Q: What does DFT-LDA give for trigonal Al2CHf4N in P-3m1?
A: The N(E) within ~0.2 eV of EF is 0.346 states/eV per atom.

Q: What does DFT (PBEsol) give for MnCoPd3Ni3 in P-4m2 (+2% uniaxial strain along [001])?
A: The N(E) within ~0.2 eV of EF is 1.083 states/eV per atom, the spin polarisation in the vicinity of the Fermi level is -68.24 %, the largest on-site spin moment is 3.686 Bohr magnetons, the E_strain is 2.408 meV per atom and the uniaxial stress (tension positive) is 3.135 GPa.

Q: What does DFT-LDA give for In2Ga in Fmmm (Fmm2 order)?
A: The cell volume per atom is 22.3 Å³/atom.

Task: estimate the PET-OMat-S (machine-learned potential) result for orthorhombic InN8Sc5Y2 in C222.
Answer: cell volume per atom 12.6 Å³/atom

Q: What does r2SCAN meta-GGA give for orthorhombic O6Pb2TiZr in Pmm2 (remark: doubtful)?
A: The electron effective mass m* is 1.16 m_e.

Task: estimate the DFT (PBE) result for BaNCTeCl in P21/m (+2.4% biaxial strain in the (100) plane).
Answer: E_strain 2.424 meV per atom and mean in-plane stress σ∥ (positive = tensile) 0.618 GPa

Q: What does r²SCAN+rVV10 give for trigonal PtSe6SnV in P3m1 (+1.5% uniaxial strain along [11-20])?
A: The N(E) within ~0.2 eV of EF is 0.257 states/eV per atom, the spin polarisation in the vicinity of the Fermi level is 63.56 % and the largest on-site spin moment is 1.656 Bohr magnetons.

Q: What does DFT (PBEsol) give for MnCoB2 in Pmn21?
A: The cell volume per atom is 7.9 Å³/atom.

Task: estimate the DFT-LDA result for orthorhombic Al3RhTi2 in Pmm2.
Answer: N(E) within ~0.4 eV of EF 0.767 states/eV per atom

Task: estimate the DFT (PBE) result for trigonal CrMnSe2 in P-3m1 (remark: not the ground state).
Answer: magnetization M 1.88 μ_B/atom

Q: What does r2SCAN meta-GGA give for trigonal AlBInN3 in P3m1?
A: The harmonic mean of the directional hole effective masses is 0.662 m_e.

Q: What does PBE+D3(BJ) give for monoclinic Al3As5In2 in C2 (+2% biaxial strain in the (001) plane, other dimensions held)?
A: The electron effective mass m* is 0.04 m_e.